{"formula": "Na2SiS3", "sg": "Cmc2_1, no. 36", "case": "in the unit cell of Ag2SiS3", "xc": "DFT-HSE06", "calculated smallest direct gap [eV]": 4.273}